Simulation summary

titanium orthosilicate (TiSiO4) (space group Pmn21, orthorhombic), (100) surface plane, 7.0 Å thick film by PBE (remark: doubtful: it includes the strain energy of another functional's geometry) → γ_surf 1.59 J/m^2
(11-20)-oriented Ca2IN surface (space group R-3m, rhombohedral), 3.8 Å thick film by MACE-MPA-0 (machine-learned potential) → γ_surf 0.39 J/m^2
(110)-oriented Si4TiV surface (space group F222, orthorhombic), 6.1 Å thick film by PET-MAD-S 1.6 (machine-learned potential) → γ_surf 2.67 J/m^2
(010)-oriented CGeSi2 surface (space group Cm, monoclinic), 5.1 Å thick film by PBEsol → γ_surf 1.31 J/m^2
purple plague (AuAl2) (space group Fm-3m), (111) surface, 3.5 Å film by PET-OMAD-S (machine-learned potential) → γ_surf 0.95 J/m^2
(001)-oriented Ag2Pt3 surface (space group C2/m, monoclinic), 4.5 Å thick film by PET-MAD-S 1.6 (machine-learned potential) → γ_surf 1.34 J/m^2
(11-20)-oriented rosiaite-type lead metaantimonate surface, 8.1 Å thick film by PBE → γ_surf 0.91 J/m^2
(100)-oriented θ-alumina surface, 17.4 Å thick film by PBE → γ_surf 0.62 J/m^2 [observed: Al2O3 (phase not stated): mean surface energy 0.905 J/m² (face)]
(11-20)-oriented hexagonal cadmium telluride surface, 6.9 Å thick film by PBEsol → γ_surf 0.26 J/m^2
(111)-oriented Al3Rh surface (space group Pm-3m, cubic), 17.7 Å thick film by rSCAN (remark: doubtful: it includes the strain energy of another functional's geometry) → γ_surf 0.59 J/m^2
C54 TiSi2 (space group Fddd), (001) surface, 10.6 Å film by PW91 (remark: doubtful: it includes the strain energy of another functional's geometry) → γ_surf 1.81 J/m^2
(11-20)-oriented CoPt surface (space group R-3m, rhombohedral), 8.0 Å thick film by PBEsol (remark: doubtful: it includes the strain energy of another functional's geometry) → γ_surf 2.65 J/m^2
(11-20)-oriented WC-type chromium monocarbide surface (space group P-6m2, hexagonal), 8.0 Å thick film by PW91 (remark: doubtful: it includes the strain energy of another functional's geometry) → γ_surf 3.49 J/m^2
(100)-oriented gamma-CuTi surface, 6.3 Å thick film by PBEsol (remark: doubtful: it includes the strain energy of another functional's geometry) → γ_surf 2.29 J/m^2
(110)-oriented ordered W0.5Mo0.5 surface (space group P4/mmm, tetragonal), 6.7 Å thick film by EAM (force field) → γ_surf 2.36 J/m^2
(11-20)-oriented Al3AsNP surface (space group P3m1, trigonal), 7.3 Å thick film by PET-OMat-S (machine-learned potential) → γ_surf 0.33 J/m^2
(110)-oriented zinc-blende boron phosphide surface (space group F-43m, cubic), 20.9 Å thick film by MACE-MPA-0 (machine-learned potential) → γ_surf 1.70 J/m^2
(100)-oriented AgAl4 surface (space group C2/m, monoclinic), 8.2 Å thick film by EAM (force field) → γ_surf 1.10 J/m^2
(100)-oriented CNNb2 surface (space group Imm2, orthorhombic), 9.0 Å thick film by optB86b-vdW (remark: doubtful: it includes the strain energy of another functional's geometry) → γ_surf 3.09 J/m^2
In2O3 (space group C2/c), (001) surface, 7.9 Å film by PBEsol → γ_surf 0.88 J/m^2
(110)-oriented Br2Cs2I4Sn surface (space group Imm2, orthorhombic), 6.9 Å thick film by RPBE (remark: doubtful: it includes the strain energy of another functional's geometry) → γ_surf 0.02 J/m^2
(10-10)-oriented ordered Cd0.5Mg0.5O surface (space group R-3m, rhombohedral), 5.4 Å thick film by MACE-MPA-0 (machine-learned potential) → γ_surf 1.37 J/m^2
(110)-oriented α-lanthanum dicarbide surface, 11.0 Å thick film by r2SCAN (remark: doubtful: it includes the strain energy of another functional's geometry) → γ_surf 0.63 J/m^2
magnesium chromate (MgCrO4) (space group I41/amd, tetragonal), (110) surface plane, 9.4 Å thick film by LAK (remark: doubtful: it includes the strain energy of another functional's geometry) → γ_surf 0.74 J/m^2